First-principles data

At the PBEsol on r2SCAN geometries level, Mo solute in RuAl (space group Pm-3m, No. 221) (chemical potentials bounded by the elemental phases or spontaneous vacancy formation, competing compounds not considered) (remark: the same calculation in r2SCAN missed its lab check; this route is in doubt) shows a Ru-rich equilibrium activation enthalpy of diffusion via V_Ru, with its most stable site as the zero of energy of 5.87 eV, an activation energy for Al-vacancy-mediated diffusion at equilibrium under Ru-rich conditions, referenced to the most stable site of 6.58 eV, an activation energy for Ru-vacancy-mediated diffusion at equilibrium under Al-rich conditions, referenced to the most stable site of 2.78 eV and an Al-rich equilibrium activation enthalpy of diffusion via V_Al, with its most stable site as the zero of energy of 8.49 eV.